Q: What does TASK on r²SCAN+rVV10 geometries give for 2H-MoTe2 (P63/mmc) with Ru on 4.17% of the Mo sites (5.4×10²⁰ cm⁻³) (bulk layered crystal, periodic array of neutral dopants, at the undoped r2SCAN+rVV10 lattice, site symmetry mm2, no spin-orbit coupling) (remark: not checked against measurements; another form is close in energy, and other methods may prefer it)?
A: The computed lowest in-gap IB mean energy, E − E<sub>VBM</sub> is 0.42 eV, the computed lowest in-gap impurity band, lower edge relative to the valence band maximum is 0.32 eV, the computed top of the lowest impurity band in the gap above the valence band edge is 0.47 eV, the occupation of the lowest impurity band in the band gap is 100 %, the localization on Ru of the lowest impurity band in the gap is 13 % and the weight on atoms neighboring Ru of the lowest impurity band in the band gap is 9 %.